| Crystal | Space group | Theory | Result |
|---|---|---|---|
| Ni$_3$(AsO$_4$)$_2$ | Cmce | Boltzmann equation in the hybrid HSE06 | coherence (tunnelling) conductivity normalised to total κ$_L$ at 300 K (HSE06 + BTE) 3.48 %; mean relative phonon linewidth at 300 K (HSE06) 1.4 % |
| Sr$_3$As$_4$ | Fdd2 | Boltzmann equation in the hybrid HSE06 | coherence (tunnelling) conductivity normalised to total κ$_L$ at 300 K (HSE06 + BTE) 10.01 %; ratio of κ$_L$ along the most conductive direction to that along the least conductive at 300 K (Boltzmann transport, HSE06) 1.09; smallest principal value of the HSE06 BTE lattice thermal conductivity tensor at 300 K 1.43 W m⁻¹ K⁻¹; average phonon linewidth-to-frequency ratio at 300 K from the Boltzmann transport equation with HSE06 1.91 %; κ$_l$,avg (HSE06, T = 300 K) 1.48 W m⁻¹ K⁻¹ |
| ZnBeO2 | I-42d | Boltzmann equation in the hybrid HSE06 | coherence (tunnelling) conductivity normalised to total κ$_L$ at 300 K (HSE06 + BTE) 1.21 %; ratio of κ$_L$ along the most conductive direction to that along the least conductive at 300 K (Boltzmann transport, HSE06) 1.16; smallest principal value of the HSE06 BTE lattice thermal conductivity tensor at 300 K 23.82 W m⁻¹ K⁻¹; average phonon linewidth-to-frequency ratio at 300 K from the Boltzmann transport equation with HSE06 0.88 %; κ$_l$,avg (HSE06, T = 300 K) 26.32 W m⁻¹ K⁻¹ |
| jimboite (Mn$_3$(BO$_3$)$_2$) | - | Boltzmann equation in the hybrid HSE06 | coherence (tunnelling) conductivity normalised to total κ$_L$ at 300 K (HSE06 + BTE) 13.53 %; mean relative phonon linewidth at 300 K (HSE06) 3.1 % |
| BaWN$_3$ | P2$_1$/c | Boltzmann equation in the hybrid HSE06 | coherence (tunnelling) conductivity normalised to total κ$_L$ at 300 K (HSE06 + BTE) 10.00 %; ratio of κ$_L$ along the most conductive direction to that along the least conductive at 300 K (Boltzmann transport, HSE06) 2.01; smallest principal value of the HSE06 BTE lattice thermal conductivity tensor at 300 K 1.54 W m⁻¹ K⁻¹; mean relative phonon linewidth at 300 K (HSE06) 2.2 %; κ$_l$,avg (HSE06, T = 300 K) 2.48 W m⁻¹ K⁻¹ |
| Cu$_2$ZnGeTe$_2$S$_2$ | C2 | Boltzmann equation in the hybrid HSE06 | coherence (tunnelling) conductivity normalised to total κ$_L$ at 300 K (HSE06 + BTE) 1.62 %; ratio of κ$_L$ along the most conductive direction to that along the least conductive at 300 K (Boltzmann transport, HSE06) 1.15; smallest principal value of the HSE06 BTE lattice thermal conductivity tensor at 300 K 4.89 W m⁻¹ K⁻¹; mean relative phonon linewidth at 300 K (HSE06) 2.4 %; orientationally averaged κ$_{ph}$ at T = 300 K from the BTE with HSE06 force constants 5.30 W m⁻¹ K⁻¹ |
| LaWBO$_6$ | P2$_1$ | Boltzmann equation in the hybrid HSE06 | coherence (tunnelling) conductivity normalised to total κ$_L$ at 300 K (HSE06 + BTE) 14.44 %; ratio of κ$_L$ along the most conductive direction to that along the least conductive at 300 K (Boltzmann transport, HSE06) 2.89; HSE06 lattice thermal conductivity along the least conductive direction at 300 K 1.44 W m⁻¹ K⁻¹; average phonon linewidth-to-frequency ratio at 300 K from the Boltzmann transport equation with HSE06 2.97 %; orientationally averaged κ$_{ph}$ at T = 300 K from the BTE with HSE06 force constants 2.45 W m⁻¹ K⁻¹ |
| sarcopside-type Ni3(PO4)2 | P21/c | Boltzmann equation in the hybrid HSE06 | coherence (tunnelling) conductivity normalised to total κ$_L$ at 300 K (HSE06 + BTE) 5.00 %; average phonon linewidth-to-frequency ratio at 300 K from the Boltzmann transport equation with HSE06 1.65 % |
| MnFeGaO$_4$ | Imma | Boltzmann equation in the hybrid HSE06 | coherence (tunnelling) conductivity normalised to total κ$_L$ at 300 K (HSE06 + BTE) 3.25 %; mean relative phonon linewidth at 300 K (HSE06) 2.4 % |
| LaRhSe3 | Pnma | Boltzmann equation in the hybrid HSE06 | coherence (tunnelling) conductivity normalised to total κ$_L$ at 300 K (HSE06 + BTE) 3.80 %; lattice thermal conductivity anisotropy κ$_{max}$/κ$_{min}$ at 300 K (HSE06) 3.55; HSE06 lattice thermal conductivity along the least conductive direction at 300 K 2.14 W m⁻¹ K⁻¹; mean relative phonon linewidth at 300 K (HSE06) 0.8 %; orientationally averaged κ$_{ph}$ at T = 300 K from the BTE with HSE06 force constants 4.19 W m⁻¹ K⁻¹ |
| PKU-5 (Al4B6O15) | - | Boltzmann equation in the hybrid HSE06 | coherence (tunnelling) conductivity normalised to total κ$_L$ at 300 K (HSE06 + BTE) 3.12 %; ratio of κ$_L$ along the most conductive direction to that along the least conductive at 300 K (Boltzmann transport, HSE06) 2.19; smallest principal value of the HSE06 BTE lattice thermal conductivity tensor at 300 K 10.11 W m⁻¹ K⁻¹; mean relative phonon linewidth at 300 K (HSE06) 0.8 %; orientationally averaged κ$_{ph}$ at T = 300 K from the BTE with HSE06 force constants 14.12 W m⁻¹ K⁻¹ |
| Ga$_2$SiS | I$\bar{4}$2d | Boltzmann equation in the hybrid HSE06 | coherence (tunnelling) conductivity normalised to total κ$_L$ at 300 K (HSE06 + BTE) 1.45 %; ratio of κ$_L$ along the most conductive direction to that along the least conductive at 300 K (Boltzmann transport, HSE06) 1.05; smallest principal value of the HSE06 BTE lattice thermal conductivity tensor at 300 K 11.86 W m⁻¹ K⁻¹; average phonon linewidth-to-frequency ratio at 300 K from the Boltzmann transport equation with HSE06 1.56 %; orientationally averaged κ$_{ph}$ at T = 300 K from the BTE with HSE06 force constants 12.05 W m⁻¹ K⁻¹; κ$_l$,avg (HSE06, T = 300 K, grain size 20 nm) 2.6 W m⁻¹ K⁻¹ |
| SrGe$_2$O$_5$ | Pbam | Boltzmann equation in the hybrid HSE06 | coherence (tunnelling) conductivity normalised to total κ$_L$ at 300 K (HSE06 + BTE) 5.78 %; ratio of κ$_L$ along the most conductive direction to that along the least conductive at 300 K (Boltzmann transport, HSE06) 1.54; smallest principal value of the HSE06 BTE lattice thermal conductivity tensor at 300 K 7.56 W m⁻¹ K⁻¹; average phonon linewidth-to-frequency ratio at 300 K from the Boltzmann transport equation with HSE06 1.46 %; κ$_l$,avg (HSE06, T = 300 K) 9.25 W m⁻¹ K⁻¹ |
| LiHf$_2$N$_3$ | Cmcm | Boltzmann equation in the hybrid HSE06 | coherence (tunnelling) conductivity normalised to total κ$_L$ at 300 K (HSE06 + BTE) 1.97 %; ratio of κ$_L$ along the most conductive direction to that along the least conductive at 300 K (Boltzmann transport, HSE06) 2.19; smallest principal value of the HSE06 BTE lattice thermal conductivity tensor at 300 K 11.27 W m⁻¹ K⁻¹; average phonon linewidth-to-frequency ratio at 300 K from the Boltzmann transport equation with HSE06 1.68 %; κ$_l$,avg (HSE06, T = 300 K) 16.2 W m⁻¹ K⁻¹ |
| kesterite Ag₂GeS₄Zn | - | Boltzmann equation in the hybrid HSE06 | coherence (tunnelling) conductivity normalised to total κ$_L$ at 300 K (HSE06 + BTE) 10.00 %; ratio of κ$_L$ along the most conductive direction to that along the least conductive at 300 K (Boltzmann transport, HSE06) 1.16; smallest principal value of the HSE06 BTE lattice thermal conductivity tensor at 300 K 0.99 W m⁻¹ K⁻¹; average phonon linewidth-to-frequency ratio at 300 K from the Boltzmann transport equation with HSE06 4.00 %; κ$_l$,avg (HSE06, T = 300 K) 1.1 W m⁻¹ K⁻¹ |
| BaYCuSe3 | Cmcm | Boltzmann equation in the hybrid HSE06 | coherence (tunnelling) conductivity normalised to total κ$_L$ at 300 K (HSE06 + BTE) 8.41 %; ratio of κ$_L$ along the most conductive direction to that along the least conductive at 300 K (Boltzmann transport, HSE06) 2.27; smallest principal value of the HSE06 BTE lattice thermal conductivity tensor at 300 K 1.17 W m⁻¹ K⁻¹; average phonon linewidth-to-frequency ratio at 300 K from the Boltzmann transport equation with HSE06 2.53 %; κ$_l$,avg (HSE06, T = 300 K) 1.7 W m⁻¹ K⁻¹ |
| CaCu2O4 | I41/a | Boltzmann equation in the hybrid HSE06 | coherence (tunnelling) conductivity normalised to total κ$_L$ at 300 K (HSE06 + BTE) 2.40 %; ratio of κ$_L$ along the most conductive direction to that along the least conductive at 300 K (Boltzmann transport, HSE06) 1.46; smallest principal value of the HSE06 BTE lattice thermal conductivity tensor at 300 K 12.80 W m⁻¹ K⁻¹; average phonon linewidth-to-frequency ratio at 300 K from the Boltzmann transport equation with HSE06 1.03 %; κ$_l$,avg (HSE06, T = 300 K) 14.75 W m⁻¹ K⁻¹ |
| delafossite YCuO2 | R-3m | Boltzmann equation in the hybrid HSE06 | coherence (tunnelling) conductivity normalised to total κ$_L$ at 300 K (HSE06 + BTE) 0.00 %; lattice thermal conductivity anisotropy κ$_{max}$/κ$_{min}$ at 300 K (HSE06) 1.67; HSE06 lattice thermal conductivity along the least conductive direction at 300 K 22.05 W m⁻¹ K⁻¹; mean relative phonon linewidth at 300 K (HSE06) 1.5 % |
| MnCrF$_5$ | C2/c | Boltzmann equation in the hybrid HSE06 | coherence (tunnelling) conductivity normalised to total κ$_L$ at 300 K (HSE06 + BTE) 28.51 %; average phonon linewidth-to-frequency ratio at 300 K from the Boltzmann transport equation with HSE06 6.78 % |
| wurtzite-derived Mg$_2$SbN$_3$ | - | Boltzmann equation in the hybrid HSE06 | coherence (tunnelling) conductivity normalised to total κ$_L$ at 300 K (HSE06 + BTE) 0.38 %; ratio of κ$_L$ along the most conductive direction to that along the least conductive at 300 K (Boltzmann transport, HSE06) 1.27; smallest principal value of the HSE06 BTE lattice thermal conductivity tensor at 300 K 38.09 W m⁻¹ K⁻¹; average phonon linewidth-to-frequency ratio at 300 K from the Boltzmann transport equation with HSE06 0.49 %; orientationally averaged κ$_{ph}$ at T = 300 K from the BTE with HSE06 force constants 41.75 W m⁻¹ K⁻¹; κ$_l$,avg (HSE06, T = 300 K, grain size 50 nm) 11.5 W m⁻¹ K⁻¹ |
| CuZn$_2$GaTe$_4$ | I$\bar{4}$2m | Boltzmann equation in the hybrid HSE06 | coherence (tunnelling) conductivity normalised to total κ$_L$ at 300 K (HSE06 + BTE) 1.27 %; ratio of κ$_L$ along the most conductive direction to that along the least conductive at 300 K (Boltzmann transport, HSE06) 1.04; smallest principal value of the HSE06 BTE lattice thermal conductivity tensor at 300 K 10.51 W m⁻¹ K⁻¹; average phonon linewidth-to-frequency ratio at 300 K from the Boltzmann transport equation with HSE06 1.10 %; κ$_l$,avg (HSE06, T = 300 K) 10.7 W m⁻¹ K⁻¹ |
| Hf2GaN | P63/mmc | Boltzmann equation in the hybrid HSE06 | coherence (tunnelling) conductivity normalised to total κ$_L$ at 300 K (HSE06 + BTE) 0.46 %; average phonon linewidth-to-frequency ratio at 300 K from the Boltzmann transport equation with HSE06 0.73 % |
| CdGa$_4$Sb$_4$Se | R3m | Boltzmann equation in the hybrid HSE06 | coherence (tunnelling) conductivity normalised to total κ$_L$ at 300 K (HSE06 + BTE) 0.75 %; ratio of κ$_L$ along the most conductive direction to that along the least conductive at 300 K (Boltzmann transport, HSE06) 1.61; HSE06 lattice thermal conductivity along the least conductive direction at 300 K 8.12 W m⁻¹ K⁻¹; average phonon linewidth-to-frequency ratio at 300 K from the Boltzmann transport equation with HSE06 0.80 %; orientationally averaged κ$_{ph}$ at T = 300 K from the BTE with HSE06 force constants 11.43 W m⁻¹ K⁻¹ |
| Ba$_2$ZnAs$_2$ | Ibam | Boltzmann equation in the hybrid HSE06 | coherence (tunnelling) conductivity normalised to total κ$_L$ at 300 K (HSE06 + BTE) 9.51 %; ratio of κ$_L$ along the most conductive direction to that along the least conductive at 300 K (Boltzmann transport, HSE06) 1.53; smallest principal value of the HSE06 BTE lattice thermal conductivity tensor at 300 K 1.05 W m⁻¹ K⁻¹; average phonon linewidth-to-frequency ratio at 300 K from the Boltzmann transport equation with HSE06 2.74 %; orientationally averaged κ$_{ph}$ at T = 300 K from the BTE with HSE06 force constants 1.31 W m⁻¹ K⁻¹; κ$_l$,avg (HSE06, T = 300 K, grain size 20 nm) 0.724 W m⁻¹ K⁻¹ |